First-principles data

1. hydroxylated monoclinic HfO₂ (001) slab, 7.6 bridging OH per nm², 3.8 OH per nm² replaced by Cl, 1.05 nm² slab cell: r2SCAN+rVV10 mean QTAIM (Bader) atomic charge in the starting surface, surface Hf subsequently bonded to 1 added Cl 2.69 e, ⟨q_Bader⟩ after modification, surface Hf coordinated by 1 added Cl 2.67 e, mean d(Hf–O) of intact back bonds, pre-modification, surface Hf receiving 1 added Cl 2.086 Å, mean Hf–O back-bond length after modification, intact back bonds of surface Hf bonded to 1 added Cl 2.099 Å